Crystal, Space group, System, Theory, Remark, Result
C40 NbSi2, P6222, dilute Re solute, DFT (r2SCAN), -, solution energy of Re on the Nb site -0.71 eV; enthalpy of solution of Re substituting for Nb at the solubility limit 0.44 eV; volume change per Re atom substituting for Nb -6.1 Å³; Eb(Re_Nb–vacancy) 0.42 eV
monoclinic vanadium(II) phosphate, P2₁/c, -, DFT (r2SCAN), -, magnetic moment 0.0 μ_B/atom
monoclinic Ca₂Al₆O₁₁, C2/m, -, DFT (r2SCAN), -, average volume per atom 10 Å^3/atom
tetragonal LaRhZnSi₂, I4̄m2, -, DFT (r2SCAN), -, E_f -0.8 eV per atom
CaNb2O4, Pnma, -, hybrid DFT (HSE06), -, theoretical bandgap energy 0.3 eV
monoclinic KPtAsS₂(001) surface, P2₁, against: InP, r²SCAN+rVV10, -, semilocal ionization energy 4.41 eV; semilocal electron affinity χ = E_vac − EC 2.49 eV
cubic LiMgCuAl, F4̄3m, -, DFT (r2SCAN), -, E_f -0.2 eV per atom
monoclinic In₂V₃Cl₈, C2/m, -, r²SCAN+rVV10, -, average volume per atom 24 Å^3/atom
rhombohedral Sr₃Cd₂P₂Se₂, R3̄m, -, DD-RSH-CAM with spin-orbit coupling, -, theoretical DD-RSH-CAM minimum direct gap minus fundamental gap 0.02 eV
IrSiTe, P21/c, -, r²SCANh, -, theoretical min. direct gap 1.83 eV; theoretical E_gap with SO coupling 1.60 eV; crystal density 10.01 g cm⁻³; E_hull (compound itself excluded from the hull) -38 meV atom⁻¹
rhombohedral MgAl₂Se₄, R3̄m, -, rev-vdW-DF2, -, average volume per atom 24 Å^3/atom
orthorhombic Zr₅Al₁₃Ge₂, Immm, -, DFT (r2SCAN), -, crystal density 4.55 g cm⁻³; E_hull (compound itself excluded from the hull) 7 meV atom⁻¹; energy of cohesion 4.66 eV per atom; electronic density of states at the Fermi level N(EF) 0.22 per eV per atom
orthorhombic Sc₃Mn₄Fe₁₄In₄Sn₁₄, Amm2, -, DFT (r2SCAN), -, bulk modulus B0 98 GPa
V2AlB6, R3m, -, DFT (r2SCAN), -, crystal density 4.30 g cm⁻³; E_hull (compound itself excluded from the hull) 82 meV atom⁻¹; energy of cohesion 6.02 eV per atom; electronic density of states at the Fermi level N(EF) 0.47 per eV per atom
CeMgZr3N6, Cmc21, neutral N vacancy, DFT (r2SCAN), unsure, change in net spin moment caused by a single vacancy 0.00 μB
orthorhombic MnRhGe, Ima2, -, DFT (r2SCAN), -, bulk modulus B0 155 GPa
GaClF2, P4212, -, HSE06+D3, -, theoretical min. direct gap 3.97 eV; crystal density 3.38 g cm⁻³
tetragonal Ba₂Y₂Sc₆In₄O₃, I4mm, -, DFT (r2SCAN), -, crystal density 5.22 g cm⁻³; E_hull (compound itself excluded from the hull) 47 meV atom⁻¹; energy of cohesion 4.66 eV per atom; electronic density of states at the Fermi level N(EF) 0.35 per eV per atom
InGaS3, Cmc21, -, rev-vdW-DF2, -, magnetic moment 0.0 μ_B/atom
triclinic Sr₁₆HgZr₇O₃₂, P1̄, -, r²SCAN0, the magnetic order is undecided, magnetic moment 0.0 μ_B/atom
rhombohedral TiMnNi₄Cu₃Al₅, R3m, -, DFT (r2SCAN), -, theoretical bandgap energy 0.0 eV
MgGeO3, C2/m, -, DFT (PBEsol), -, G 70 GPa; Young's modulus 176 GPa
orthorhombic Ni₂RuWRe₂O₁₂, Cmmm, -, DFT (r2SCAN), -, E_f -1.6 eV per atom
trigonal YCdAsSe(0001) surface, P3̄, -, r²SCAN+rVV10, -, IP 6.1 eV
tetragonal La₂Zr₂O₅S₂, I4/mmm, -, DFT (r2SCAN), -, G 53 GPa; Young's modulus 139 GPa
triclinic Cu₂₉Se₁₆, P1̄, -, DFT (r2SCAN), -, E_f -0.1 eV per atom
monoclinic Cu₃Te₂, P2₁/m, -, DFT (r2SCAN), -, magnetic moment 0.0 μ_B/atom
Sc5NSe5, C2/m, -, DFT (PBEsol), -, magnetic moment 0.0 μ_B/atom
Nb2Mn2Co4Sb3As, C2, -, DFT (r2SCAN), -, crystal density 8.10 g cm⁻³; energy of cohesion 4.37 eV per atom; electronic density of states at the Fermi level N(EF) 0.366 per eV per atom
tetragonal KZr₃Te₂, P4/mmm, -, DFT (r2SCAN), -, magnetic moment 0.0 μ_B/atom
rhombohedral Ca₄Al₆O₁₂(O₂), R3m, (213̄1) slab, DFT (r2SCAN), -, surface energy γ 1.4 J/m²
orthorhombic yttrium nickelate, -, -, DFT (r2SCAN), -, theoretical bandgap energy 0.0 eV